DFT results

At the scalar-relativistic r2SCAN level, an isolated Ar⁰–Mn⁰ atom pair (lowest electronic state found) shows an energy of the next electron configuration found above the lowest (0.35 Å apart) of 0.04 eV, an energy of the next electron configuration found above the lowest (0.7 Å apart) of 0.44 eV, an energy of the next electron configuration found above the lowest (0.9 Å apart) of 0.85 eV, an energy of the next electron configuration found above the lowest (1 Å apart) of 0.06 eV, an energy of the next electron configuration found above the lowest (1.1 Å apart) of 0.64 eV and an energy of the next electron configuration found above the lowest (1.2 Å apart) of 0.55 eV. According to scalar-relativistic r2SCAN, an isolated pair of neutral Mn and Ga atoms (lowest electronic state found) has an energy of the next electron configuration found above the lowest (0.5 Å apart) of 0.78 eV, an energy of the next electron configuration found above the lowest (0.6 Å apart) of 0.64 eV, an energy of the next electron configuration found above the lowest (0.7 Å apart) of 0.55 eV, an energy of the next electron configuration found above the lowest (0.8 Å apart) of 0.71 eV, an energy of the next electron configuration found above the lowest (1.1 Å apart) of 0.11 eV and an energy of the next electron configuration found above the lowest (1.2 Å apart) of 0.23 eV. At the scalar-relativistic r2SCAN level, an isolated K⁰–Sc⁰ atom pair (lowest electronic state found) shows an energy of the next electron configuration found above the lowest (1.3 Å apart) of 0.01 eV, an energy of the next electron configuration found above the lowest (1.4 Å apart) of 0.09 eV, an energy of the next electron configuration found above the lowest (1.5 Å apart) of 0.14 eV, an energy of the next electron configuration found above the lowest (1.6 Å apart) of 0.19 eV, an energy of the next electron configuration found above the lowest (1.8 Å apart) of 0.29 eV and an energy of the next electron configuration found above the lowest (2 Å apart) of 0.42 eV. According to scalar-relativistic r2SCAN, an isolated Ne⁰–Ge⁰ atom pair (lowest electronic state found) has an energy of the next electron configuration found above the lowest (0.15 Å apart) of 0.92 eV, an energy of the next electron configuration found above the lowest (0.45 Å apart) of 0.94 eV, an energy of the next electron configuration found above the lowest (0.5 Å apart) of 0.54 eV, an energy of the next electron configuration found above the lowest (0.6 Å apart) of 0.51 eV, an energy of the next electron configuration found above the lowest (0.7 Å apart) of 0.12 eV and an energy of the next electron configuration found above the lowest (2.2 Å apart) of 0.89 eV. At the scalar-relativistic r2SCAN level, an isolated Sb⁰–Os⁰ atom pair (lowest electronic state found) shows an energy of the next electron configuration found above the lowest (1.3 Å apart) of 0.02 eV, an energy of the next electron configuration found above the lowest (1.5 Å apart) of 0.62 eV, an energy of the next electron configuration found above the lowest (2 Å apart) of 0.63 eV and an energy of the next electron configuration found above the lowest (2.2 Å apart) of 0.27 eV. At the scalar-relativistic r2SCAN level, an isolated Ar⁰–Kr⁰ atom pair (lowest electronic state found) shows an energy of the next electron configuration found above the lowest (0.45 Å apart) of 0.48 eV, an energy of the next electron configuration found above the lowest (0.5 Å apart) of 0.32 eV, an energy of the next electron configuration found above the lowest (0.6 Å apart) of 0.06 eV, an energy of the next electron configuration found above the lowest (0.7 Å apart) of 0.89 eV, an energy of the next electron configuration found above the lowest (0.8 Å apart) of 0.76 eV and an energy of the next electron configuration found above the lowest (0.9 Å apart) of 0.63 eV. At the scalar-relativistic r2SCAN level, the Ba–Ba pair (neutral atoms, isolated) (lowest electronic state found) shows an energy of the next electron configuration found above the lowest (3 Å apart) of 0.27 eV and an energy of the next electron configuration found above the lowest (3.25 Å apart) of 0.22 eV. At the scalar-relativistic r2SCAN level, an isolated H⁰–Re⁰ atom pair (lowest electronic state found) shows an energy of the next electron configuration found above the lowest (0.07 Å apart) of 0.18 eV, an energy of the next electron configuration found above the lowest (0.1 Å apart) of 0.18 eV, an energy of the next electron configuration found above the lowest (0.125 Å apart) of 0.22 eV, an energy of the next electron configuration found above the lowest (0.15 Å apart) of 0.29 eV, an energy of the next electron configuration found above the lowest (0.2 Å apart) of 0.41 eV and an energy of the next electron configuration found above the lowest (0.25 Å apart) of 0.48 eV. At the scalar-relativistic r2SCAN level, an isolated Co⁰–Ru⁰ atom pair (lowest electronic state found) shows an energy of the next electron configuration found above the lowest (1.1 Å apart) of 0.09 eV, an energy of the next electron configuration found above the lowest (1.2 Å apart) of 0.04 eV, an energy of the next electron configuration found above the lowest (1.3 Å apart) of 0.16 eV, an energy of the next electron configuration found above the lowest (1.4 Å apart) of 0.19 eV, an energy of the next electron configuration found above the lowest (1.5 Å apart) of 0.23 eV and an energy of the next electron configuration found above the lowest (1.6 Å apart) of 0.13 eV. At the scalar-relativistic r2SCAN level, an isolated pair of neutral Fe and Ba atoms (lowest electronic state found) shows an energy of the next electron configuration found above the lowest (1.6 Å apart) of 0.06 eV, an energy of the next electron configuration found above the lowest (1.8 Å apart) of 0.24 eV and an energy of the next electron configuration found above the lowest (2.2 Å apart) of 0.13 eV. According to scalar-relativistic r2SCAN, an isolated Ti⁰–Sr⁰ atom pair (lowest electronic state found) has an energy of the next electron configuration found above the lowest (0.6 Å apart) of 0.48 eV, an energy of the next electron configuration found above the lowest (0.7 Å apart) of 0.37 eV, an energy of the next electron configuration found above the lowest (0.8 Å apart) of 0.05 eV, an energy of the next electron configuration found above the lowest (0.9 Å apart) of 0.75 eV, an energy of the next electron configuration found above the lowest (1 Å apart) of 0.78 eV and an energy of the next electron configuration found above the lowest (1.1 Å apart) of 0.90 eV. According to scalar-relativistic r2SCAN, an isolated Al⁰–Si⁰ atom pair (lowest electronic state found) has an energy of the next electron configuration found above the lowest (1.4 Å apart) of 0.49 eV, an energy of the next electron configuration found above the lowest (1.5 Å apart) of 0.91 eV, an energy of the next electron configuration found above the lowest (1.8 Å apart) of 0.27 eV, an energy of the next electron configuration found above the lowest (2 Å apart) of 0.34 eV and an energy of the next electron configuration found above the lowest (2.2 Å apart) of 0.78 eV.